Calculated properties

Within hybrid DFT (HSE06), a (010) slab of CoGeZr (Pnma, No. 62) (7.8 Å film) is found to have a workfunction of 4.26 eV.
A (110) slab of HfPd₄Zn₅ (P4/mmm, No. 123) (8.7 Å film) was studied in hybrid DFT (HSE06), where its workfunction equals 4.45 eV.